Calculated properties

| Crystal | Space group | Theory | Result |
|---|---|---|---|
| Ba2SiP2 | P2_1/c | r2SCAN+rVV10 | single-crystal elastic constant C44 22.6 GPa; single-crystal elastic constant C55 24.9 GPa; single-crystal elastic constant C66 31.1 GPa; single-crystal elastic constant C15 9.0 GPa; single-crystal elastic constant C25 -8.1 GPa; single-crystal elastic constant C35 8.9 GPa |
| Ag2Au3Al | Cmmm | r²SCAN | single-crystal elastic constant C44 43.1 GPa; single-crystal elastic constant C55 54.3 GPa; single-crystal elastic constant C66 5.3 GPa |
| Na3Cd2OsO6 | C2/m | r2SCAN shifted to the HSE06 gap | computed E_onset − Eg 0.08 eV; photon energy hν at the 10 per micron onset of direct absorption 2.83 eV; direct optical absorption coefficient α at λ = 589 nm 0.00 per μm; limiting efficiency of a 0.5-micrometre-thick solar cell based on the direct absorption spectrum 10.3 % |
| RbPO3 | Pnma | r2SCAN shifted to the HSE06 gap | static index of refraction (electronic only) 1.51; ion-clamped dielectric constant 2.28; index of refraction at 589 nm 1.52; birefringence in the long-wavelength limit 0.028; birefringence at a wavelength of 589 nm 0.029; constringence 81 |
| Na5V2N5 | C2/m | r²SCAN | average volume per atom 12.4 Å³/atom |
| Am3SbO3 | C2/m | r²SCAN | plasma energy ħω_p 2.04 eV; r.m.s. Fermi speed 2.24 ×10⁵ m/s; bulk resistivity × electron mean free path 45.0 ×10⁻¹⁶ Ω m²; lowest plasma frequency ωp 0.72 eV; largest principal value of ωp 3.38 eV; product of resistivity and electron mean free path along the most favourable axis 22.2 ×10⁻¹⁶ Ω m² |
| TiRhPtCu | Pmmm | r²SCAN | single-crystal elastic constant C44 135 GPa; single-crystal elastic constant C55 127 GPa; single-crystal elastic constant C66 126 GPa |
| Pb8O3(B2O5)(BO3)2 | Aea2 | r2SCAN shifted to the HSE06 gap | photon energy hν at the 1 per micron onset of direct absorption 3.90 eV; computed E_onset − Eg 0.28 eV; photon energy hν at the 10 per micron onset of direct absorption 4.29 eV; direct optical absorption coefficient α at λ = 589 nm 0.00 per μm; limiting efficiency of a 0.5-micrometre-thick solar cell based on the direct absorption spectrum 0.3 % |